At the PBE+D3(BJ) level, AuIn2 in Fm-3m shows a density of states within about 0.2 eV of the Fermi level of 0.348 states/eV per atom and a mean Fermi velocity of 11.41 10⁵ m/s.

At the DFT-PBEsol level, the (001) Ti2ZrN3 surface in Immm, No. 71 (13.8 Å thick film) shows a density of states within about 0.2 eV of the Fermi level of 0.373 states/eV per atom.

According to WC, the (10-10) NiAs-type vanadium monophosphide surface in P6_3/mmc, No. 194 (8.0 Å thick film) has a density of states within about 0.2 eV of the Fermi level of 0.906 states/eV per atom.

According to DFT-PBEsol, AuPd in R-3m, No. 166 (remark: doubtful) has a density of states within about 0.2 eV of the Fermi level of 0.652 states/eV per atom.

At the DFT (LDA) level, the (110) GeCo surface in Pm-3m, No. 221 (10.4 Å thick film) shows a density of states within about 0.2 eV of the Fermi level of 0.814 states/eV per atom, a spin polarisation near the Fermi level of -0.86 % and a largest spin moment on one atom of 0.506 μB.

According to DFT-r2SCAN, NiHfGeSi in P2_1/m, No. 11 has a density of states within about 0.2 eV of the Fermi level of 0.406 states/eV per atom.

At the DFT-PBE level, the (010) TiHfSi2 surface in Pmn2_1, No. 31 (6.6 Å thick film) shows a density of states within about 0.2 eV of the Fermi level of 0.508 states/eV per atom.

At the DFT-PBEsol level, SrBa2Si6 in C2/m, No. 12 shows a density of states within about 0.2 eV of the Fermi level of 0.289 states/eV per atom, a shear modulus (Hill average) of 38.86 GPa, a Young's modulus (Hill average) of 95.06 GPa, a Poisson's ratio (Hill average) of 0.223, a longitudinal speed of sound in a polycrystal of 5.162 km/s and a transverse speed of sound in a polycrystal of 3.082 km/s.

At the DFT-PBE level, a (110) slab of HfCeN2 (~7 Å slab cut parallel to {100} of the cubic parent structure, with Lu occupying the outermost Ce sites) shows a density of states within about 0.2 eV of the Fermi level of 0.446 states/eV per atom.

According to r2SCAN+rVV10, Sn2Ni3Ag2 in Cm, No. 8 has a density of states within about 0.2 eV of the Fermi level of 0.596 states/eV per atom.

According to DFT-r2SCAN, the (100) AlMgB4 surface in Immm, No. 71 (7.6 Å thick film) has a density of states within about 0.2 eV of the Fermi level of 0.256 states/eV per atom.

According to DFT-PBE, corundum V2O3 in R-3c (remark: doubtful) has a density of states within about 0.2 eV of the Fermi level of 0.261 states/eV per atom and a spin polarisation near the Fermi level of 35.73 %.